Q: What does r²SCAN+rVV10 with HSE06 band edges give for Cmcm ZrSi(010)/Fm-3m ZrO2(111), coincidence cell 2 (remark: this method failed a lab check: a barrier's change between two metals on one substrate)?
A: The Schottky barrier height for electrons is 1.20 eV and the Schottky barrier height for holes is 3.79 eV.

Task: estimate the r²SCAN+rVV10 result for Pnma CaSnO3(001) on P63/m Si3N4(10-10).
Answer: work of separation 1.99 J/m^2, d_min (film–substrate) 1.66 angstrom and potential step due to the interface dipole -1.98 eV

Task: estimate the r²SCAN+rVV10 result for P21/c Co2Al9(101) on R-3m SmSI(0001).
Answer: d_min (film–substrate) 2.70 angstrom and potential step due to the interface dipole 0.301 eV

Q: What does r²SCAN+rVV10 give for a P-4m2 AlInP2(001) [zincblende (100)]/I-4 Cu2ZnSnS4(001) junction, coincidence cell 2?
A: The work of separation is 2.22 J/m^2, the d_min (film–substrate) is 2.24 angstrom and the potential step due to the interface dipole is -0.441 eV.

Q: What does r²SCAN+rVV10 with HSE06 band edges give for monolayer ZrS3/Tl(0001) (remark: this method failed a lab check: a barrier's change between two contacts, against spectra)?
A: The Schottky barrier height for electrons is 0.0372 eV and the Schottky barrier height for holes is 1.99 eV.

Q: What does r²SCAN+rVV10 give for a Pnnm FeP2(010)/Fm-3m ZrO2(110) junction?
A: The work of separation is 1.25 J/m^2, the d_min (film–substrate) is 1.61 angstrom and the potential step due to the interface dipole is 2.51 eV.

Q: What does r²SCAN+rVV10 with HSE06 band edges give for Pnma ZrGe(010)/Fm-3m PbSe(100) (remark: this method failed a lab check: a barrier's change between two metals on one substrate)?
A: The Schottky barrier height for holes is 0.871 eV.

Task: estimate the r²SCAN+rVV10 result for a Fm-3m Al(111)/I4/mmm Sr4P2O(001) junction (remark: this method failed a lab check: work of separation).
Answer: work of separation 1.19 J/m^2